PBEsol gives MnFe2 (C2/m) (+0.75% biaxial strain in the (001) plane) a density of states within about 0.4 eV of the Fermi energy of 1.170 states/eV per atom, a largest on-site spin moment of 1.490 Bohr magnetons and an average in-plane stress (σxx + σyy)/2 (tensile > 0) of 3.891 GPa.

PBE+D3(BJ) gives MoReS4 (P-3m1) (at 0.5 GPa) a density of states within about 0.4 eV of the Fermi energy of 0.445 states/eV per atom.